DFT results

Within PBEsol on HSE06 geometries, Be on Ga's site next to Li on Ga's site in beta-Ga2O3 (C2/m) (charge -2, spin 1/2, on the Ga site with 4 O at a mean 1.84 Å and the Ga site with 6 O at a mean 2.00 Å, about C1 symmetry) is found to have a total beryllium spin population of -0.01 electrons, a total gallium spin population of -0.01 electrons, a total lithium spin population of 0.00 electrons and a total oxygen spin population of 1.02 electrons. Within PBEsol on HSE06 geometries, Ti incorporated on the Si sublattice next to Be incorporated on the Si sublattice in 4H-SiC (No. 186) (4H polytype, q = -1, S = 1/2, Si(h)–Si(k) pair, ≈C1 point group) is found to have a total beryllium spin population of 0.05 electrons, a total carbon spin population of 0.86 electrons, a total silicon spin population of 0.07 electrons and a total titanium spin population of 0.02 electrons.